Calculated properties

crystal, space group, theory, result
InSbS, C2/m, r2SCAN's bands fitted to HSE06's (with spin-orbit coupling), band gap used in the calculation (HSE06 with spin-orbit coupling) 1.34 eV
L12 Ni3Ge, -, "r2SCAN, at 300 K with vibrations", r2SCAN volume at room temperature including vibrational effects 11.16 Å3/atom
Mg2W3O8, P63mc, r²SCAN, calculated bandgap 2.14 eV
Li2MgCd4SiTe8, I-4m2, r2SCAN+rVV10, compression modulus 32 GPa